First-principles data

methylated a-SiO2 slab modeling SiOCH, bearing 2.8 Si-CH3 groups and 1.4 OH groups per nm², inhibitor layer of butyltrihydroxysilane (bound by Si(nBu)(OH)3 → SiC4H11O3* + H*, opening a bond of the surface), 1.45 nm² cell by HSE06-D3(BJ)//r²SCAN+rVV10 (remark: r2SCAN+rVV10 missed its lab check on layers' densities and losses; one patch of a glass that a learned potential made; the slab may have a lower form) -> areal density at saturation (limit: no sites left, or further molecules bound more than 0.5 eV less strongly than the first) 2.8 molecules per nm²
a-Al2O3 (7.2 OH/nm²), inhibitor layer of HCOOH (bound by HCOOH + OH* → CHO2* + H2O), 1.11 nm² cell by r²SCAN+rVV10 (remark: this method missed its lab check on layers' densities and losses; one patch of a glass that a learned potential made; sensitive to the site; the slab has a lower form) -> areal density at saturation (limit: no sites left, or further molecules bound more than 0.8 eV less strongly than the first) 4.5 molecules per nm²
bare W(110) slab, inhibitor layer of trimethoxy(phenyl)silane (bound by SiPh(OMe)3 → SiC9H13O3* + ½ H2), 1.48 nm² cell by rev-vdW-DF2//r²SCAN+rVV10 (remark: r2SCAN+rVV10 missed its lab check on layers' densities and losses; a molecule has in effect broken) -> areal density at saturation (limit: no sites left, or further molecules bound more than 2.0 eV less strongly than the first) 1.3 molecules per nm²
bare C54-TiSi2(001), inhibitor layer of pyridine (bound by pyridine → C5H4N* + H*), 1.57 nm² cell by RPBE//r²SCAN+rVV10 (remark: r2SCAN+rVV10 missed its lab check on layers' densities and losses; the slab has a lower form) -> areal density at saturation (limit: no sites left, or further molecules bound more than 1.0 eV less strongly than the first) 3.8 molecules per nm²
bare Ru(0001), inhibitor layer of isopropanol (bound by iPrOH → C3H7O* + ½ H2), 1.57 nm² cell by optB88-vdW//r²SCAN+rVV10 (remark: r2SCAN+rVV10 missed its lab check on layers' densities and losses) -> areal density at saturation (limit: no sites left, or further molecules bound more than 0.8 eV less strongly than the first) 3.8 molecules per nm²
a-Si2N2O (NH2: 1.7 nm⁻², OH: 3.4 nm⁻², NH: 3.4 nm⁻²), inhibitor layer of butanethiol (bound by BuSH + NH2* → C4H9S* + NH3), 1.18 nm² cell by r²SCAN+rVV10 (remark: this method missed its lab check on layers' densities and losses; another form might fill its gaps; one patch of a glass that a learned potential made; the slab has a lower form; this layer may not form) -> areal density at saturation (limit: no sites left, or further molecules bound more than 0.6 eV less strongly than the first) 1.7 molecules per nm²
bare Mo(110) slab, inhibitor layer of bis(dimethylamino)dimethylsilane (bound by SiMe2(NMe2)2 → SiC6H17N2* + ½ H2), 1.54 nm² cell by RPBE//r²SCAN+rVV10 (remark: r2SCAN+rVV10 missed its lab check on layers' densities and losses; the full layer is bonded otherwise than a lone molecule) -> areal density at saturation (limit: no sites left, or further molecules bound more than 1.5 eV less strongly than the first) 2.0 molecules per nm²
bare Cu(111), inhibitor layer of pentanenitrile (bound by BuCN → C5H8N* + ½ H2), 1.48 nm² cell by rev-vdW-DF2//r²SCAN+rVV10 (remark: r2SCAN+rVV10 missed its lab check on layers' densities and losses; the full layer is unfavourable at 200 °C and 100 Pa; this layer may not form) -> areal density at saturation (limit: no sites left, or further molecules bound more than 0.5 eV less strongly than the first) 6.1 molecules per nm²